Calculated properties

Crystal & Case & Method & Remark & Segregation energy from a substitutional site in bulk Mo (negative if bound) (most stable site) [eV] \\
\hline
P at the Σ5 (001) twist boundary in body-centred cubic Mo & A = 0.99 nm² per solute & PBEsol & the same calculation in r2SCAN missed its lab check & -1.51 \\